Computed values

| Formula | Symmetry | Case | Functional | Ionisation energy [eV] |
|---|---|---|---|---|
| LiSCN | Pnma, #62 | (111) surface, top layer S, then Li (out of LiS) and C, from the bulk band edges | DFT-HSE06 | 6.55 |
| BaAl2O4 (barium aluminum oxide) | P2_12_12_1, #19 | (101) surface, top layer Ba4O4, then O, from the bulk band edges | DFT-r2SCAN | 5.08 |
| epsilon-Bi2O3 | - | (010) surface, top layer O, then Bi, from the bulk band edges | DFT-HSE06 | 7.17 |
| RbW3Cl9 (rubidium tungsten chloride) | P-3, #147 | (0001) surface, top layer Rb, then 6 Cl, from the bulk band edges | DFT-HSE06 | 5.67 |